[PET-OMAD-S (machine-learned potential)] (100) orthorhombic ordered PtGe0.5Si0.5 surface (Pmn21, #31), thickness t = 5.5 Å: surface energy = 1.51 J m⁻²
[MACE-MPA-0+D3(BJ) (machine-learned potential)] In5P2As2Sb (Imm2), (100) surface, 8.7 Å film: surface energy = 0.64 J m⁻²
[PET-OMAD-S (machine-learned potential)] (010) monoclinic ordered Ga0.25Al0.75N surface (Cm, #8), thickness t = 6.3 Å: surface energy = 2.20 J m⁻²
[DFT-PBEsol] rock-salt LaS (Fm-3m), (001) surface, 17.4 Å film: surface energy = 0.68 J m⁻²
[PET-OMat-S (machine-learned potential)] tetragonal YSc2InN4 (yttrium scandium indium nitride) (I-4m2, #119), (100) surface plane, thickness t = 9.3 Å: surface energy = 0.88 J m⁻²
[MACE-MPA-0 (machine-learned potential)] tetragonal MnFeNi intermetallic (I4mm, #107), (110) surface plane, thickness t = 5.2 Å: surface energy = 2.23 J m⁻²
[DFT-PBEsol] tetragonal ZrCuSi2 (zirconium copper silicide) (P4/nmm, #129), (100) surface plane, thickness t = 5.5 Å: surface energy = 2.14 J m⁻²
[MACE-MPA-0 (machine-learned potential)] HgZnTe2 (R3m), (11-20) surface, 11.1 Å film: surface energy = 0.11 J m⁻²
[PBE+D3(BJ)] (100) orthorhombic BAl2As2Sb surface (Imm2, #44), thickness t = 3.9 Å (remark: doubtful: it includes the strain energy of another functional's geometry): surface energy = 0.82 J m⁻²
[EAM (force field)] tetragonal CuAl3 intermetallic (P4/mmm, #123), (110) surface plane, thickness t = 7.9 Å: surface energy = 1.13 J m⁻²
[PET-MAD-S 1.6+D3(BJ) (machine-learned potential)] (110) rock-salt KF surface, thickness t = 16.9 Å: surface energy = 0.59 J m⁻²
[DFT (LDA)] (11-20) trigonal ordered Mg0.5Cd0.5Se surface (P3m1, #156), thickness t = 4.3 Å (remark: doubtful: it includes the strain energy of another functional's geometry): surface energy = 0.40 J m⁻²